Formula  Symmetry  System  Theory  Average DOS within approximately ±0.2 eV of the Fermi level [states/eV per atom]
Y3PdAg2  P4/mmm, no. 123  (110)-oriented surface, slab thickness = 5.0 Å  DFT-r2SCAN  0.899
CaNbRh2  P4/mmm, no. 123  (110)-oriented surface, slab thickness = 6.7 Å  DFT-HSE06  0.572